First-principles data

MgLi3Cs4AsTe3 (space group C2/m, No. 12)
functional: HSE06+D3
theoretical band-gap energy: 2.4 eV

CuAg7P8N16 (space group P-4, No. 81)
functional: r2SCANh
theoretical band-gap energy: 2.8 eV

BeCa2As2 (space group Ibam, No. 72)
functional: HSE06 hybrid DFT
theoretical band-gap energy: 1.3 eV

Zn2PBr (space group Pna2_1, No. 33)
functional: HSE06 hybrid DFT
theoretical band-gap energy: 2.8 eV